DFT results

monoclinic YGaAlN₃ (#8); DFT (PBEsol); hole mass (harmonic mean over directions) 1.223 m_e
monoclinic ordered Sc₀.₄In₀.₄Ga₀.₂N (#8), strained +3% in shear between [100] and [010]; DFT (r2SCAN) (remark: doubtful); hole mass (harmonic mean over directions) 0.501 m_e
hexagonal InSc₅N₆ (#187); DFT (r2SCAN); hole mass (harmonic mean over directions) 0.334 m_e
orthorhombic AlB₂N₃ (#36), pressure: 8 GPa; DFT (PBE) (remark: doubtful); hole mass (harmonic mean over directions) 1.206 m_e